Calculated properties

Formula; System; Functional; Remark; Result
Ga on Si's site near the interface of Si3N4 on the polar faces of Al0.25Ga0.75N; 1.7 Å into the amorphous Si3N4 from interface 1, the metal face, (0001), of Al0.25Ga0.75N against Si3N4, at a site bonded to 4 N, Fermi level at the VBM of Al0.25Ga0.75N, against α-Ga and Si; r2SCAN; "one site in one model; not checked against measurements"; "formation energy (charge 0) 3.54 eV; formation energy (charge -1) 4.02 eV"
CCHCHCHCHC adsorbed on Si/Ti-terminated C54-TiSi2(131) (axes a < b < c); -; r²SCAN+rVV10//rev-vdW-DF2; the same calculation in rev-vdW-DF2 missed its lab check; formation energy (against CH4(g) and H2(g)) 7.16 eV
adsorbed SiH3 on the mixed Ru/Si-terminated (110) surface of CsCl-type RuSi with a precoverage of 14.4 Si atoms per nm²; 0.97 nm² cell; rev-vdW-DF2; "this method missed its lab check on clean surfaces; the surface itself rearranges"; "formation energy (against SiH4(g) and H2(g)) -0.44 eV; change in adsorption energy from the clean surface (positive if weaker) 0.90 eV"
silicon vacancy close to the Si(111)/SiO2 interface; 4.0 Å into the Si from interface 1, at a site bonded to 4 Si, Fermi level at the VBM of Si, against Si; HSE06; "one site in one model; not checked against measurements"; formation energy (charge 0) 4.06 eV